DFT results

## Al/Ni-terminated NiAl(110) with an adlayer of Ni atoms, periodic surface cell of 0.94 square nanometres
rev-vdW-DF2 results
remark: the program warned about an electronic state
eΦ at an adsorbate coverage of 22.4 per nm²: 5.30 eV
Δq_Bader per adsorbate (mean, negative for electron gain) at 22.4 nm⁻²: -0.27 e

## atomic nitrogen overlayer on ZrSi₂(021) (Si termination, c < a < b), periodic surface cell of 0.92 square nanometres
rev-vdW-DF2 results
remark: the surface itself rearranges; at best metastable in rev-vdW-DF2; lies above a mixture of thinner and denser layers in rev-vdW-DF2
eΦ at an adsorbate coverage of 15.3 per nm²: 4.91 eV
Δq_Bader per adsorbate (mean, negative for electron gain) at 15.3 nm⁻²: -2.03 e

## clean (100) surface of cubic TaN after uptake of 5.2 Cl atoms/nm², in-plane supercell area: 0.77 nm2
RPBE//r²SCAN+rVV10 results
remark: r2SCAN+rVV10's magnetism here may be an artefact; the starting surface has a lower form
E_vac − E_F: 5.49 eV
shift in work function (ΔΦ) caused by the surface modification: 2.55 eV

## epitaxial Os strained to the in-plane lattice of Nb(100), 3 atomic layers
r²SCAN+rVV10 results
work function, φ: 4.36 eV
shortest adlayer–Nb(substrate) interatomic distance, first adlayer: 2.74 Å
net atomic charge from Bader analysis, per first-layer atom: -0.75 e
size of the outermost atomic layer's Hirshfeld spin moment, per atom: 0.26 Bohr magnetons
d-band center of the top layer relative to the Fermi level: -1.77 eV